Ba3Mg2Bi2Sb2 (C2/m) by r2SCAN+rVV10 -> interband ε2 (3 eV) 16, interband ε2 (5 eV) 7.3
ScCoAl3 (Pnma) by DFT-r2SCAN -> interband ε2 (0.5 eV) 65, interband ε2 (0.75 eV) 57, interband ε2 (1 eV) 37, interband ε2 (1.25 eV) 26, interband ε2 (1.5 eV) 15, interband ε2 (2 eV) 15
YMnRuC₂ (I4̄m2) by DFT-r2SCAN -> interband ε2 (0.5 eV) 17, interband ε2 (0.75 eV) 18, interband ε2 (1 eV) 22, interband ε2 (1.25 eV) 30, interband ε2 (1.5 eV) 25, interband ε2 (2 eV) 19
MgIrAl₅ (P4/mmm) by DFT-r2SCAN -> interband ε2 (0.5 eV) 29, interband ε2 (0.75 eV) 48, interband ε2 (1 eV) 35, interband ε2 (1.25 eV) 39, interband ε2 (1.5 eV) 47, interband ε2 (2 eV) 37
TaSi₂ (I4/mmm) by DFT-r2SCAN -> interband ε2 (0.5 eV) 5.6, interband ε2 (0.75 eV) 12, interband ε2 (1 eV) 15, interband ε2 (1.25 eV) 18, interband ε2 (1.5 eV) 18, interband ε2 (2 eV) 20
Ba₃Al₂SnSi (Imm2) by DFT-r2SCAN -> interband ε2 (0.5 eV) 5.5, interband ε2 (0.75 eV) 8.2, interband ε2 (1 eV) 11, interband ε2 (1.25 eV) 11, interband ε2 (1.5 eV) 12, interband ε2 (2 eV) 12
SrSc(BO₃)₂ (R3̄) by DFT-r2SCAN -> interband ε2 (3 eV) 0.01, interband ε2 (5 eV) 0.32
ScRh₄Sn₂ (R3̄m) by DFT-r2SCAN -> interband ε2 (3 eV) 17, interband ε2 (5 eV) 7.4